Zr5MgN6 (C2/m), dilute P solute / DFT (PBEsol) / enthalpy of solution of P substituting for N: 0.91 eV / N-site substitutional solution enthalpy of P at solute saturation: 2.43 eV / change in supercell volume on replacing one nitrogen atom with phosphorus: 12.2 Å³
delta′-NbN (P63/mmc), dilute P solute / r2SCAN meta-GGA / enthalpy of solution of P substituting for N: 1.76 eV / N-site substitutional solution enthalpy of P at solute saturation: 3.44 eV / change in supercell volume on replacing one nitrogen atom with phosphorus: 10.8 Å³